{"formula": "C3H9ClGe", "sg": "P21/m, monoclinic", "xc": "HSE06+D3", "average Ge-site bond length (3 nearest neighbors) [Å]": 1.931}